| crystal | symmetry | case | method | remark | result |
|---|---|---|---|---|---|
| 4H-SiC | P63mc | Cl on C's site next to interstitial H, 4H polytype, charge -1, C1 but nearly Cs symmetry, local vibrational mode: the highest of 3, mainly a stretch of Si-H | r²SCAN | - | mode kinetic energy fraction on the defect H 0.98; vibration angle of the defect's H atom with respect to the c-axis 0 ° |
| silicon-I | - | N_Si-Ge_Si pair, charge +1, C3v symmetry, local vibrational mode: the only one, 2-fold degenerate | r²SCAN | may depend on the cell's size and k-points | mode kinetic energy fraction on the defect N 0.38; largest single-atom fractional contribution to the mode kinetic energy among the 3 Si neighbors 1.96 Å away from the N of the defect 0.05; squared amplitude of the normalized mass-weighted eigenvector on a Si atom 1.96 Å from the defect N, 2nd largest of 3 such values 0.05; squared amplitude of the normalised mass-weighted eigenvector on a Si atom 1.96 Å from the defect N, 3rd largest of 3 such values 0.04 |
| quartz (silica) | P3221, No. 154 | H_i-As_Si pair, charge 0, C1 symmetry, local vibrational mode: the 2nd highest of 4, in a phonon gap | r²SCAN | - | fractional contribution to the kinetic energy of the mode from one oxygen atom located 0.97 Å from the defect hydrogen 0.33; kinetic energy fraction of the mode localized on a Si atom near the defect 0.30; mode kinetic energy fraction on the defect H 0.26; vibration angle of the defect's H atom with respect to the c-axis 66 ° |